compound	symmetry	theory	compression modulus [GPa]
Fe2RhIr5Zr8	Cm, #8	PET-OMat-S (machine-learned potential)	149
B5P2AsSb2	Imm2, #44	PET-OMAD-S (machine-learned potential)	131
Sr2Cs2PAs	P4mm, #99	DFT-r2SCAN	20
SrB2PtO6	R-3, #148	SevenNet-0 (machine-learned potential)	106
Li2NbVS4	P-6m2	DFT-PBEsol	88
Ti3Pd4Si4	Immm	PET-OMat-S (machine-learned potential)	157
FeRuZrGe	F-43m, #216	MACE-MPA-0 (machine-learned potential)	195
Cu5Ir	P4/mmm, #123	DFT-PBEsol	195